Computed values

Hf2TiSe3S3 [P1] / HSE03 (remark: doubtful) / average electron effective mass: 0.57 m_e